Computed values

formula; system; method; mean bond length from Cd to the ligand's O [Å]; mean bond length from Cd to water [Å]; number of hydrogen bonds donated to the outer waters; number of hydrogen bonds accepted from the outer waters
[Cd(H₃SiO₄)(H₂O)₅]+ in water; "octahedral, singlet, ligand bound by 1 O, protonated at O ×3; ligand, in any protonation state: silicate"; B3LYP-D4/C-PCM with 12 explicit outer waters; 2.216; 2.384; 11; 6
[Cd(HO₂)(H₂O)₅]+ in water; "octahedral, singlet, ligand bound by 1 O, protonated at O; ligand, in any protonation state: peroxide"; B3LYP-D4/C-PCM with 12 explicit outer waters; 2.277; 2.368; 10; 4